Crystal & Space group & experiment & Functional & Result \\
\hline
Li$_{2}$AgF$_{4}$ & C2/c & - & r2SCAN meta-GGA & D$_{calc}$ 4.30 g/cm^3; ΔE vs. competing phases 33 meV atom⁻¹; energy of cohesion 3.70 eV atom⁻¹ \\
ordered MgSn$_{0.5}$Ge$_{0.5}$N$_{2}$ & Pc & - & r2SCAN meta-GGA & D$_{calc}$ 4.80 g/cm^3; ΔE vs. competing phases 6 meV atom⁻¹; energy of cohesion 4.33 eV atom⁻¹ \\
V & Im-3m & density 5.96 g/cm³ (bcc, 298 K), cohesive energy 502 kJ/mol (bcc, enthalpy of atomization) & r2SCAN meta-GGA & D$_{calc}$ 6.38 g/cm^3; ΔE vs. competing phases 0 meV atom⁻¹; energy of cohesion 4.67 eV atom⁻¹; total density of states (TDOS) at E$_{F}$ 1.67 per eV per atom \\
Ti$_{2}$N & P-31m & - & r2SCAN meta-GGA & net magnetic moment μ 0.00 μB per atom \\
BaSrMgTeO$_{6}$ & F-43m & - & r2SCAN meta-GGA & heat of formation -2.54 eV atom⁻¹ \\
SrGa$_{2}$Se$_{4}$ & Cccm & - & r2SCAN meta-GGA & atomic volume 27.2 Å³/atom \\
Ti$_{3}$AlN & Pm-3m & - & r2SCAN meta-GGA & heat of formation -1.03 eV atom⁻¹ \\
K$_{2}$PbO$_{2}$ & P-1 & - & r2SCAN+rVV10 & atomic volume 21.8 Å³/atom \\